Simulation summary

Calculations on one W atom replacing one Al atom 2.8 Å under the Al-terminated (100) face of RuAl with rev-vdW-DF2 yield a z(W) − z(top atoms of clean surface) of -2.88 angstrom, a Δr(W) relative to the lattice site of 0.07 angstrom, a shortest W–Ru distance of 2.55 angstrom, a shortest W–Al distance of 2.92 angstrom, a Bader net atomic charge Q(W) of 0.78 e and a maximum atomic displacement d_max in the host of 0.06 angstrom.